Simulation summary

## NaMnBi in P4/nmm, no. 129
r2SCAN+rVV10 results
calculated bandgap: 0.75 eV